Simulation summary

1. HfO<sub>8</sub>TiZr<sub>2</sub> in #35, biaxial ε<sub>∥</sub> = -3%, (001) plane: PET-OMAD-S+D3(BJ) (machine-learned potential) strain energy 24.95 meV/atom, average of the two in-plane principal stresses (tension taken as positive) -11.62 GPa